DFT results

According to HSE06, K2FeAlB2P4O16(OH)2 (P1) has a maximum magnitude of the atomic-sphere moment μ(Fe) of 4.08 μ_B.
According to HSE06, LiMnScCl6 (lithium manganese scandium chloride) (P-31c) has a maximum magnitude of the atomic-sphere moment μ(Mn) of 4.54 μ_B.